DFT results

1. TiN(111), with a full layer of NH in the places of the next N, reaction N-H* + ZnEt2 → N-ZnEt* + C2H6 (first ligand exchange), 0.93 nm² cell: r2SCAN+rVV10 d_Zn-N (new bond, final state) 1.93 Å